At the r²SCAN0 level, cubic AgI (space group F-43m, No. 216) shows an a of 6.594 angstrom. When it is measured, a = 6.496 Å (miersite, sphalerite type, 298 K, X-ray diffraction).